Formula, Symmetry, Theory, Result
FeMgY, "Cmcm, orthorhombic", DFT-r2SCAN, Y 4d PDOS at EF (states/eV/Y atom) 0.67; Fe 3d PDOS at EF (states/eV/Fe atom) 0.56
Ce₂CoRu, "Pmmn, orthorhombic", DFT-r2SCAN, imaginary dielectric function ε2 (interband only) at 0.5 eV 21; imaginary dielectric function ε2 (interband only) at 0.75 eV 19; imaginary dielectric function ε2 (interband only) at 1 eV 23; imaginary dielectric function ε2 (interband only) at 1.25 eV 28; imaginary dielectric function ε2 (interband only) at 1.5 eV 33; imaginary dielectric function ε2 (interband only) at 2 eV 22
InLaPt, "P6̄2m, hexagonal", DFT-r2SCAN, rigidity modulus 31.4 GPa; Young's modulus 84.8 GPa; Poisson's ratio ν 0.35; density 10.3 g cm⁻³; B 93.4 GPa; elastic anisotropy index Aᵁ 0.65
Cu₅Ni₂Rh, "Pbam, orthorhombic", DFT-r2SCAN, Ni-site Vzz -1.81 ×10²¹ V/m²; ηQ(Ni) 0.07; magnitude of the Ni quadrupole coupling constant 7.11 MHz; highest Ni NQR frequency 3.56 MHz; Rh-site Vzz -4.34 ×10²¹ V/m²; ηQ(Rh) 0.26